First-principles data

With rev-vdW-DF2//r2SCAN+rVV10, we obtain for TiBr4 adsorbed on a full inhibitor layer of butanethiol (bound by BuSH → C4H9S* + ½ H2; 5.6 per nm²), less one molecule per cell, on bare TiN(100) surface (simulation cell cross-section 1.78 nm²) (remark: not checked against measurements; the reference layer relaxed to a lower form) an E_ads of the molecule (negative = bound) of -0.42 eV.

Calculations on the reaction O-H* + Hf(NMe2)4 → O-Hf(NMe2)3* + HNMe2 (Hf(NMe2)4 = tetrakis(dimethylamido)hafnium) at a full inhibitor layer of butanoic acid (bound by nPrCOOH + OH* → C4H7O2* + H2O; 5.0 per nm²), less one molecule per cell, on a-HfO₂ with an OH site density of 6.7 sites/nm² (simulation cell cross-section 1.19 nm²) with ωB97M-V//r2SCAN+rVV10 (remark: not checked against measurements; a surface atom is drawn up, over an unknown barrier; an unconfirmed saddle; one patch of a glass that a learned potential made; the top may be a constrained point on the way into the layer) yield a transition-state energy relative to the separated reactants of 0.28 eV, an activation barrier from the adsorbed state of 1.28 eV and a change in transition-state energy on inhibition, inhibited minus uninhibited, most favourable site on each surface of 2.41 eV.